DFT results

Formula  Symmetry  Functional  Remark  Energy of mixing ΔE_mix (reference states: CeTeCl and CeSeCl, both in space group P4/nmm) [meV/atom]
Ce4TeSe3Cl4  I4mm  GAM  doubtful: it includes the strain energy of another functional's geometry  11.42